Simulation summary

gaseous Mo(CO)3(PH3), name: tricarbonyl(phosphine)molybdenum by ωB97M-V//ωB97X-D3(BJ) (remark: not checked against measurements) -> vertical ionization potential 7.61 eV, vertical electron affinity (VEA) 0.92 eV, electron affinity E(optimized neutral) − E(optimized anion) 1.05 eV, vertical detachment energy of the anion 1.17 eV